Computed values

Rb4ThO4 (C2/m, monoclinic), temperature: 300
functional: Boltzmann equation in PET-OMat, on a structure that the potential relaxed and DFT didn't
share of the lattice thermal conductivity that is tunnelling between modes at 300 K by the Boltzmann equation in a learned potential: 13 %
share of the heat-carrying phonons' scattering that is by four-phonon collisions at 300 K by the Boltzmann equation in a learned potential: 29 %
free path beyond which half of the heat is carried at 300 K by the Boltzmann equation in a learned potential: 8.6 nm

indium(III) selenide (In2Se3) (Cm, monoclinic), temperature: 300
functional: Boltzmann equation in PET-OMat, on a structure that the potential relaxed and DFT didn't
share of the lattice thermal conductivity that is tunnelling between modes at 300 K by the Boltzmann equation in a learned potential: 4 %
share of the heat-carrying phonons' scattering that is by four-phonon collisions at 300 K by the Boltzmann equation in a learned potential: 25 %
free path beyond which half of the heat is carried at 300 K by the Boltzmann equation in a learned potential: 21.8 nm